Simulation summary

Crystal; Space group; Case; Functional; Result
KLiZnTe2; C2/m; (110) surface, 8.3 Å film; LDA; ionization energy 4.57 eV
Mg4IrCu2; -; (0001) film, about 14 Å thick (on the ordered crystal's own axes), with In for the outermost Mg; optB88-vdW; mean density of states in a window of roughly ±0.2 eV centred on EF 0.447 states/eV per atom